Simulation summary

Calculations on GaAlCu₂Ni₂Ru₂ [P4mm, #99] with GGA-PBEsol yield a density of electronic states g(E) within roughly 0.2 eV on either side of the Fermi level of 1.012 states/eV per atom.
Calculations on In2SnSe [Pmn21] with HSE (remark: doubtful) yield a density of electronic states g(E) within roughly 0.4 eV on either side of the Fermi level of 0.079 states/eV per atom.